Calculated properties

[DFT-r2SCAN] gallium phosphide [No. 216], As substituting for Ga at the P core of a 90° Shockley partial, Burgers vector 1/6⟨112⟩, line along ⟨110⟩, glide plane (111), core structure: glide set, with the double-period reconstruction, one defect per 15.4 Å of line: distance between arsenic and its closest atom in the bulk, charge +1 = 2.44 angstrom, Löwdin charge of As in the bulk, charge state +1 = 0.32 e, Hirshfeld μ(As), bulk site, charge state +1 = 0.10 μB
[DFT-r2SCAN] indium phosphide [No. 216], substitutional As on the P site at the P-core 30° Shockley partial, Burgers vector 1/6⟨112⟩, line along ⟨110⟩, glide plane (111), core structure: glide set, with its core atoms paired along the line, one defect per 16.7 Å of line: distance between As and its closest neighboring atom at the core, charge 0 = 2.65 angstrom, Löwdin Q(As), core site, charge state 0 = -0.28 e, distance of the lowest-energy site from the dislocation core centre, charge state 0 = 3.7 angstrom, ΔV/V (Voronoi) of its most favorable site in the clean core (q = 0) = 5.9 %